Within r²SCAN, AlB2-type YB2 (space group #191) is found to have an Im ε_inter at ħω = 3 eV of 7.3 and an Im ε_inter at ħω = 5 eV of 8.5.
Within r²SCAN, GeNb4Se8 (space group #194) is found to have an Im ε_inter at ħω = 3 eV of 12 and an Im ε_inter at ħω = 5 eV of 11.